DFT results

We ran GGA-PBE on the (11-20) facet of In2CTe [R3m] (8.0 Å film) and found that its ⟨d_NN⟩ is 2.346 Å, its film thickness (nucleus to nucleus) is 6.981 Å and its shortest interatomic distance is 2.137 Å.
We ran DFT-LDA on neutral antisite Ta on the Nb sublattice in Ta3Nb2C5 [C2/m] (30-atom cell, from the pure elements) and found that its E_f is -0.05 eV.
In experiments on undoped SiO2 (phase not stated), the band gap is 9.1 eV (298 K). We ran PBE0@PBE on a neutral missing Si atom in low cristobalite (silicon dioxide) (24-atom cell) and found that its calculated largest spacing between adjacent energy levels near the Fermi level is 3.721 eV, its calculated occupied-unoccupied gap is 2.877 eV, its total spin moment m_s of the cell is 4 Bohr magnetons and its largest atomic spin magnetic moment is 0.566 Bohr magnetons.
When the (010) facet of NbVO5 [Cm] (9.2 Å film) is calculated with HSE03, the calculated bandgap is 2.87 eV.
When HfPtS2Se2 [Pm] is calculated with MACE-MPA-0+D3(BJ) (machine-learned potential) (remark: without LO-TO splitting), the ω_max(Γ) is 314 1/cm.
When CaSn3SeS3 [P4/mmm] is calculated with GGA-PBEsol, the bulk modulus is 60 GPa.
When the (110) facet of Ba2AgSb [Fm-3m] (11.8 Å film) is calculated with GGA-PBE, the surface energy per unit area is 0.42 J/m2.
We ran PBEsol+D3(BJ) on the (100) facet of beta-InGaO3 (19.4 Å film) and found that its electron affinity (EA) is 5.23 eV.
When the (100) facet of SnSi2 [I-4m2] (8.2 Å film, hydrogen-capped) is calculated with r²SCAN, the electron affinity (EA) is 3.62 eV.
When a neutral missing Mg atom (site 4 of 4) in Mg6CdZnO8 [P2/m] (32-atom cell, from the pure elements) is calculated with r²SCAN, the E_f is 9.04 eV.
We ran GGA-PBEsol on S replacing C in Zr2AlC MAX phase (1 in 8) and found that its average DOS within approximately ±0.4 eV of the Fermi level is 0.411 states/eV per atom.
When Ge2SSe [Pmc21] is calculated with rev-vdW-DF2, the cell volume per atom is 22.3 Å³ per atom.